Calculated properties

Q: What does ωB97M-V//ωB97X-D3(BJ) give for the gas-phase dissociation MeOCH2CH2OMe⁺ → CH3OCHCH2OCH3⁺ + H (parent molecule: 1,2-dimethoxyethane) (remark: not checked against measurements)?
A: The energy of dissociation at 0 K is 1.40 eV.

Q: What does ωB97M-V//ωB97X-D3(BJ) give for loss of F⁺ from gas-phase WF<sub>5</sub>(NH<sub>2</sub>)⁺ leaving neutral WF<sub>4</sub>(NH<sub>2</sub>) (remark: not checked against measurements)?
A: The energy of dissociation at 0 K is 11.42 eV.

Task: estimate the ωB97M-V//ωB97X-D3(BJ) result for the gas-phase dissociation Sn(CH2tBu)Cl3⁻ → SnCl3⁻ + CH2tBu (remark: not checked against measurements).
Answer: energy of dissociation at 0 K 0.54 eV

Task: estimate the ωB97M-V//ωB97X-D3(BJ) result for the gas-phase dissociation ZnMe(OSiH3)⁻ → Zn(OSiH3) + CH3⁻ (remark: not checked against measurements).
Answer: energy of dissociation at 0 K 3.34 eV

Task: estimate the ωB97M-V//ωB97X-D3(BJ) result for loss of F⁺ from gas-phase PtF<sub>4</sub>⁺ leaving neutral PtF<sub>3</sub> (remark: not checked against measurements).
Answer: energy of dissociation at 0 K 7.51 eV

Q: What does ωB97M-V//ωB97X-D3(BJ) give for the gas-phase dissociation GaCl2(dmp)⁺ → GaCl2⁺ + dmp (dmp: 3-dimethylaminopropyl) (remark: not checked against measurements)?
A: The energy of dissociation at 0 K is 3.76 eV.

Q: What does ωB97M-V//ωB97X-D3(BJ) give for the gas-phase dissociation AlCl3(thf)⁺ → AlCl2(thf)⁺ + Cl (thf: tetrahydrofuran) (remark: not checked against measurements)?
A: The energy of dissociation at 0 K is 1.05 eV.

Task: estimate the ωB97M-V//ωB97X-D3(BJ) result for Ni(CO)<sub>2</sub>(PF<sub>3</sub>)⁻(g) → Ni(CO)<sub>2</sub>(g) + PF<sub>3</sub>⁻(g) (remark: not checked against measurements).
Answer: energy of dissociation at 0 K 2.77 eV